DFT results

Mn3O32P8Zn9 in P-1, No. 2, (1-20) face | r2SCAN+U | surface energy σ: 0.74 J/m^2
Cu2ZnIn2S5 in Cm | Boltzmann equation in the hybrid HSE06 | HSE06 BTE fraction of phonon thermal conductivity arising from intermode tunneling at 300 K: 2.02 % | HSE06 Boltzmann-transport lattice thermal conductivity anisotropy (highest/lowest direction) at 300 K: 1.10 | phonon thermal conductivity κph in the direction where it is lowest, from the Boltzmann equation with HSE06 at 300 K: 7.49 W m-1 K-1 | phonon ⟨Γ/ω⟩ at 300 K (HSE06, BTE): 2.76 % | HSE06 lattice thermal conductivity κ_lat at 300 K, averaged over x, y and z: 7.86 W m-1 K-1
Ga2Sm2Te in R-3m, No. 166 | rev-vdW-DF2 | ρ: 7.49 g/cm^3 | E_compound − E_competing phases: -61 meV/atom | DOS at EF: 0.21 per eV per atom
Ca2MnN3 in Cmce, No. 64 | DFT (r2SCAN) | largest local moment: 1.27 μ_B | magnetization: 0.00 T | energy gain of the FM state over the most stable alternative spin configuration: -36 meV per magnetic atom
N6Zr5 in C2/m, No. 12, (10-1) face | DFT (r2SCAN) | vacuum work function: 2.59 eV
CaSbScTe in P63mc, No. 186, (10-11) face | r2SCAN+rVV10 (remark: may be polar) | surface energy σ: 0.84 J/m^2
AsCd2P3Sn2 in C2, No. 5 | DD-r2SCANH with spin-orbit coupling | calculated energy gap: 0.93 eV
Si2BP in Pna21 | hybrid DFT (HSE06) | net spin moment: 0.00 Bohr magnetons per atom
Cd4P3Rb in R-3m, No. 166, (0001) face | r2SCAN+rVV10 | surface energy σ: 0.54 J/m^2
LiSb2Te4 in R-3m, No. 166 | isotropic Eliashberg theory in PBEsol, with spin-orbit coupling | isotropic Eliashberg Tc with SOC: 0.4 K
AlGa2Y6 in Pnma, No. 62 | DFT (r2SCAN) | mean atomic volume: 26.4 A^3/atom
GeKNaO3 in Pna21, No. 33 | hybrid DFT (HSE06) | calculated smallest direct gap: 5.01 eV | calculated band gap with SOC: 5.01 eV
Ge4S3Se in P-1, No. 2 | hybrid DFT (HSE06) | calculated energy gap: 1.63 eV
Al10LuOs2 in Cmcm, No. 63 | DFT (r2SCAN) | formation energy: -0.49 eV atom⁻¹
Ti2V2C3 in C2/m | DFT (r2SCAN) | bulk modulus K: 214 GPa
RuAsTe in P21/c | hybrid DFT (HSE06) | calculated energy gap: 1.71 eV
Au4Pd2Sr in I4/mmm, No. 139, (321) face | DFT (r2SCAN) | surface energy σ: 1.03 J/m^2
BCuRh in Fdd2, No. 43 | DFT (r2SCAN) | calculated energy gap: 0.00 eV
LaPt2Si2 in P4/nmm, No. 129, (103) face | DFT (r2SCAN) | surface energy σ: 1.31 J/m^2
Ga5Ir2Sc5 in Immm, No. 71 | DFT (r2SCAN) | calculated energy gap: 0.00 eV
AlPd5Se2 in I4/mmm, No. 139 | DFT (r2SCAN) | ρph(300 K) along the best-conducting direction (r2SCAN): 49.77 μΩ·cm | maximum-to-minimum directional resistivity ratio from the r²SCAN functional: 5.75 | phonon-limited resistivity at 77 K from the Ziman formula (r2SCAN): 13.44 μΩ·cm | phonon-limited temperature coefficient of resistivity α (r2SCAN, 300 K): 0.349 % per K | Drude mean free time of electrons at 300 K from the r2SCAN functional: 9.2 fs | plasma energy ħω_p (r2SCAN): 2.79 eV
Sr2Ga in Pnma, (011) surface | DFT (PBEsol) | surface energy σ: 0.58 J/m^2
α-strontium metagermanate | perturbation theory (r2SCAN) | high-frequency dielectric constant used as input to AMSET: 2.9
rhombohedral AlBiO3 | hybrid DFT (HSE06) | calculated smallest direct gap: 4.14 eV | calculated band gap with SOC: 3.71 eV